Computed values

Zn on Si's site next to interstitial F in diamond cubic Si (space group Fd-3m) (charge -1, C1 symmetry, atom: the defect's F, with 1 Si and 1 Zn as neighbours) was studied in DFT (r2SCAN), where its Si-F-Zn angle equals 162 degrees.